{"formula": "TiO2 in the rutile structure with La on 2 of the Ti sites and 1 O site left vacant in 8 formula units", "case": "lowest-energy configuration sampled, (001) thin film at +2% biaxial epitaxial strain, space group P1, axes referred to ideal rutile with a ≤ b, monodomain at 0 K and constant strain", "xc": "DFT-PBEsol", "remark": "the same calculation in r2SCAN+rVV10 missed its lab check; the rutile cell is partly reconstructed; the cell is polar, so this may be a frozen ferroelectric's response; undoped rutile TiO2 comes out much too soft", "minimum principal static relative permittivity": 13.7, "principal static dielectric constant ε2 (ε1 ≤ ε2 ≤ ε3)": 34.4, "largest eigenvalue of the static dielectric tensor": 49.5}
{"formula": "TiO2 in the rutile structure with Ta on 1 of the Ti sites and N on 1 of the O sites in 8 formula units", "case": "most stable configuration found, fully relaxed cell, monoclinic Cm, parent rutile axes with a ≤ b, monodomain, constant strain, T = 0 K", "xc": "DFT (LDA)", "remark": "the same calculation in r2SCAN+rVV10 missed its lab check; undoped rutile TiO2 comes out much too soft", "minimum principal static relative permittivity": 114, "principal static dielectric constant ε2 (ε1 ≤ ε2 ≤ ε3)": 126, "largest eigenvalue of the static dielectric tensor": 165}
{"formula": "perovskite KNbO3", "case": "stress-free, space group R3m, pseudocubic axes a ≤ b ≤ c, single domain at 0 K and fixed strain", "xc": "DFT-PBEsol", "remark": "the same calculation in r2SCAN+rVV10 missed its lab check; the cell is polar, so this may be a frozen ferroelectric's response; one mode may be slightly unstable", "minimum principal static relative permittivity": 30.9, "principal static dielectric constant ε2 (ε1 ≤ ε2 ≤ ε3)": 52.5, "largest eigenvalue of the static dielectric tensor": 53.0}
{"formula": "TiO2 in the rutile structure with La on 2 of the Ti sites and F on 2 of the O sites in 8 formula units", "case": "most stable configuration found, fully relaxed cell, P1 symmetry, parent rutile axes a ≤ b, monodomain response at 0 K and fixed strain", "xc": "r²SCAN+rVV10 with PBEsol's Born charges and ε∞", "remark": "this method missed its lab check; the rutile cell is partly reconstructed; undoped rutile TiO2 comes out much too soft", "minimum principal static relative permittivity": 13.1, "principal static dielectric constant ε2 (ε1 ≤ ε2 ≤ ε3)": 41.1, "largest eigenvalue of the static dielectric tensor": 47.1}
{"formula": "perovskite modification of BaTiO3", "case": "(110) film at -2% biaxial strain, space group Amm2, pseudocubic axes a ≤ b, single domain at 0 K and fixed strain", "xc": "DFT-PBEsol", "remark": "the same calculation in r2SCAN+rVV10 missed its lab check; the cell is polar, so this may be a frozen ferroelectric's response", "minimum principal static relative permittivity": 40.6, "principal static dielectric constant ε2 (ε1 ≤ ε2 ≤ ε3)": 53.2, "largest eigenvalue of the static dielectric tensor": 238}
{"formula": "perovskite-type CaTiO3 in which tin replaces 1 of the titanium atoms in 8 formula units", "case": "stress-free, space group P1, pseudocubic axes a ≤ b ≤ c, single domain at 0 K and fixed strain", "xc": "DFT-PBEsol", "remark": "the same calculation in r2SCAN+rVV10 missed its lab check; functionals disagree on how polar it is; the cell is polar, so this may be a frozen ferroelectric's response; r2SCAN+rVV10 overestimates undoped CaTiO3's permittivity", "minimum principal static relative permittivity": 133, "principal static dielectric constant ε2 (ε1 ≤ ε2 ≤ ε3)": 142, "largest eigenvalue of the static dielectric tensor": 204}
{"formula": "perovskite modification of SrTiO3", "case": "(111) film clamped to the lattice of LaNiO3, space group C2/m, pseudocubic axes a ≤ b ≤ c, single domain at 0 K and fixed strain", "xc": "DFT-PBEsol", "remark": "the same calculation in r2SCAN+rVV10 missed its lab check; a very soft mode makes the permittivity uncertain normal to the film; functionals disagree over twofold along one direction; omits the quantum motion that keeps real SrTiO3 non-polar", "minimum principal static relative permittivity": 236, "principal static dielectric constant ε2 (ε1 ≤ ε2 ≤ ε3)": 283, "largest eigenvalue of the static dielectric tensor": 600}
{"formula": "a (100) superlattice of rutile TiO2 and SnO2", "case": "3 and 1 cation planes in turn, stress-free, space group P2, the ideal rutile cell's axes, single domain at 0 K and fixed strain", "xc": "DFT-PBEsol", "remark": "the same calculation in r2SCAN+rVV10 missed its lab check; functionals disagree on whether it's polar; the cell is polar, so this may be a frozen ferroelectric's response; undoped rutile TiO2 comes out much too soft", "minimum principal static relative permittivity": 39.2, "principal static dielectric constant ε2 (ε1 ≤ ε2 ≤ ε3)": 60.9, "largest eigenvalue of the static dielectric tensor": 128}